Task: estimate the r²SCAN result for TiMo2Ga (space group P42/mmc).
Answer: density 8.41 g/cm³, cohesive energy 4.93 eV/atom and states at Fermi level 1.045 per eV per atom

Q: What does r2SCAN+rVV10 give for ScGe2SbSe5 (space group P3m1)?
A: The density is 5.46 g/cm³, the energy above competing phases is 61 meV/atom and the cohesive energy is 3.86 eV/atom.

Task: estimate the r²SCAN result for Nb1 Se4 (space group No. 124).
Answer: density 5.95 g/cm³, energy above competing phases 49 meV/atom, cohesive energy 3.91 eV/atom and states at Fermi level 0.23 per eV per atom

Q: What does r²SCAN give for B2 Ge1 Re2 Sc3 (space group No. 108)?
A: The density is 8.79 g/cm³, the energy above competing phases is 306 meV/atom, the cohesive energy is 5.85 eV/atom and the states at Fermi level is 0.56 per eV per atom.